DFT-r2SCAN gives B19 WIr (remark: without LO-TO splitting) a highest phonon wavenumber at q = 0 (without LO–TO splitting) of 185 cm⁻¹.